Calculated properties

[r²SCAN+rVV10] C3H5CuIN3S (P21/c): mean atoms-in-molecules (AIM) basin volume for Cu = 14.4 Å³, mean atoms-in-molecules (AIM) basin volume for C = 8.7 Å³, mean atoms-in-molecules (AIM) basin volume for N = 13.4 Å³, mean atoms-in-molecules (AIM) basin volume for H = 5.7 Å³, mean atoms-in-molecules (AIM) basin volume for S = 25.2 Å³, mean atoms-in-molecules (AIM) basin volume for I = 45.4 Å³
[r²SCAN+rVV10] C7H15BrN2O (P2_1): mean atoms-in-molecules (AIM) basin volume for C = 8.6 Å³, mean atoms-in-molecules (AIM) basin volume for H = 5.9 Å³, mean atoms-in-molecules (AIM) basin volume for O = 17.0 Å³, mean atoms-in-molecules (AIM) basin volume for N = 16.3 Å³, mean atoms-in-molecules (AIM) basin volume for Br = 40.8 Å³
[r2SCAN] Pb2O(SeO4) (C2/m): mean atoms-in-molecules (AIM) basin volume for Pb = 22.9 Å³, mean atoms-in-molecules (AIM) basin volume for Se = 8.4 Å³, mean atoms-in-molecules (AIM) basin volume for O = 15.7 Å³
[r2SCAN] ScIr2Ga (Fm-3m): mean atoms-in-molecules (AIM) basin volume for Sc = 8.8 Å³, mean atoms-in-molecules (AIM) basin volume for Ir = 20.0 Å³, mean atoms-in-molecules (AIM) basin volume for Ga = 11.2 Å³